DFT results

[r2SCAN meta-GGA] CoGa2S4 (I-4): net magnetic moment = 0.00 μB per atom
[r2SCAN meta-GGA] LiPd6Pt (Fm-3m, No. 225): net magnetic moment = 0.14 μB per atom